DFT (PBEsol) predicts that Zn6AsP2Br3 (P2) (remark: doubtful: the cell and its end members may not have kept one structure) has an energy of mixing from Zn2AsBr and Zn2PBr in the P2 structure of -5.992 meV/atom.